* silver pertechnetate (AgTcO₄) (I4₁/a), (001) face, 8.3 Å thick: DFT (LDA) surface energy σ 0.38 J m-2
* ordered Sn₀.₅Ge₀.₅O₂ (P2₁/c), (010) face, 7.0 Å thick: DFT-PBEsol surface energy σ 1.16 J m-2
* CHf₂N₂Ti (I4/mmm), (001) face, 6.9 Å thick: DFT-PBE surface energy σ 1.01 J m-2
* ordered Hf₀.₅Zr₀.₅ (P6̄m2), (112̄0) face, 16.1 Å thick: r2SCAN+rVV10 (remark: doubtful: it includes the strain energy of another functional's geometry) surface energy σ 2.07 J m-2
* NaCl-type strontium sulphide, (110) face, 8.5 Å thick: DFT-PBE surface energy σ 0.79 J m-2
* MgZrSb2 (R-3m), (11-20) surface, 4.0 Å film: DFT-PBEsol surface energy σ 0.72 J m-2
* FeAl (Pm-3m), (110) surface, 6.1 Å film: MEAM (force field) surface energy σ 1.66 J m-2
* Sr-122 (SrFe₂As₂) (I4/mmm), (101) face, 3.7 Å thick: DFT-PBEsol surface energy σ 1.33 J m-2
* α-cristobalite SiO2 (P41212), (001) surface, 5.3 Å film: DFT-PBE surface energy σ 1.89 J m-2; vs measured: SiO2 (amorphous): mean surface energy 0.26 J/m² (296 K, total surface energy (enthalpy), heat of solution)
* C₂SiZr (P3m1), (112̄0) face, 5.0 Å thick: DFT (LDA) (remark: doubtful: it includes the strain energy of another functional's geometry) surface energy σ 1.97 J m-2
* CdHgS2 (P3m1), (11-20) surface, 4.2 Å film: DFT-PBEsol surface energy σ 0.26 J m-2
* W4Mo3 (I4/mmm), (101) surface, 9.3 Å film: DFT-PBEsol surface energy σ 3.99 J m-2
* CaZrCo4Si4 (C2/m), (010) surface, 5.7 Å film: DFT-PBE (remark: doubtful: it includes the strain energy of another functional's geometry) surface energy σ 2.14 J m-2
* copper disulfide (CuS₂) (Pnnm), (100) face, 7.1 Å thick: DFT-PBE surface energy σ 0.44 J m-2
* Au (Fm-3m), (111) surface, 21.2 Å film: DFT-PBE (remark: doubtful: it includes the strain energy of another functional's geometry) surface energy σ 0.58 J m-2; vs measured: Au (fcc, Fm-3m): mean surface energy 1.4 J/m²
* orthorhombic dicobalt phosphide, (001) face, 9.8 Å thick: DFT-PBEsol surface energy σ 2.33 J m-2
* NiPtSi₂ (Pmc2₁), (010) face, 5.7 Å thick: DFT (LDA) surface energy σ 2.40 J m-2
* Pb₃S₅Sn₂ (C2/m), (010) face, 5.8 Å thick: DFT-r2SCAN surface energy σ 0.07 J m-2
* rock salt NaCl, (110) face, 11.9 Å thick: r2SCAN+D3(BJ) (remark: doubtful: it includes the strain energy of another functional's geometry) surface energy σ 0.50 J m-2; vs measured: NaCl (Fm-3m): surface energy 0.3 J/m² (in air, splitting)
* cuprite dicopper oxide, (111) face, 7.3 Å thick: vdW-DF-cx (remark: doubtful: it includes the strain energy of another functional's geometry) surface energy σ 1.04 J m-2
* monoclinic ClKO₃ (P2₁/m), (010) face, 5.6 Å thick: DFT-PBEsol surface energy σ 0.17 J m-2
* bcc molybdenum, (110) face, 13.4 Å thick: revPBE (remark: doubtful: it includes the strain energy of another functional's geometry) surface energy σ 2.74 J m-2; vs measured: Mo (bcc, Im-3m): mean surface energy 2.2 J/m²
* AgAu (P6̄m2), (112̄0) face, 5.8 Å thick: EAM (force field) surface energy σ 1.11 J m-2
* tantalum(V) oxide (Ta₂O₅) (Cmmm), (110) face, 11.1 Å thick: SevenNet-0 (machine-learned potential) surface energy σ 0.58 J m-2
* HfSiV (P4/nmm), (100) face, 3.6 Å thick: DFT-PBEsol surface energy σ 2.74 J m-2
* Fe4Ni (C2/m), (100) surface, 5.7 Å film: AM05 (remark: doubtful: it includes the strain energy of another functional's geometry) surface energy σ 3.51 J m-2
* Ag₂Al₅Ni (Pmm2), (110) face, 9.3 Å thick: DFT-PBEsol surface energy σ 0.79 J m-2
* Y2O3 (R-3c), (0001) surface, 10.1 Å film: r2SCAN+rVV10 surface energy σ 1.77 J m-2; vs measured: Y2O3 (cubic, Ia-3): mean surface energy 1.66 J/m² (surface enthalpy)
* W (Im-3m), (111) surface, 10.1 Å film: spline MEAM (force field) surface energy σ 3.81 J m-2; vs measured: W (Im-3m): mean surface energy 2.8 J/m² (crystal-vapor)
* wurtzite AlP (P63mc), (10-10) surface, 16.8 Å film: vdW-DF-cx (remark: doubtful: it includes the strain energy of another functional's geometry) surface energy σ 1.01 J m-2
* CrN₃Sr₃ (P6₃/m), (0001) face, 10.4 Å thick: DFT-r2SCAN surface energy σ 0.73 J m-2
* ordered W₀.₅Mo₀.₅N (P3m1), (112̄0) face, 7.3 Å thick: PET-MAD-S 1.6 (machine-learned potential) surface energy σ 1.45 J m-2